DFT results

At the TPSS level, a Ni atom occupying a Co lattice site in monoclinic Cl2CoH4O2 (C2/m) (1 in 4) shows a net spin moment of the cell of 11 μB and a largest spin moment on one atom of 2.592 μB.

At the r2SCAN meta-GGA level, Au substituting for Mg (site 3 of 3) in Mg7ZnO8 (Cmmm) (7.14% Au) shows a net spin moment of the cell of 1 μB and a largest spin moment on one atom of 0.515 μB.

According to HSE06 hybrid DFT, a Sn atom occupying an Al lattice site (site 2 of 3) in hexagonal Al5HO8 (P63mc) (1 in 10) (remark: doubtful) has a net spin moment of the cell of 0.500 μB and a largest spin moment on one atom of 0.223 μB.

According to r2SCAN meta-GGA, a neutral Se vacancy in monoclinic FeKSe2 (C2) (32-atom cell) has a net spin moment of the cell of 0.000 μB and a largest spin moment on one atom of 3.364 μB.